Calculated properties

r2SCAN+rVV10 predicts that C29H28O4 in I-4 has a hole effective mass along the c axis of 5.0 m_e.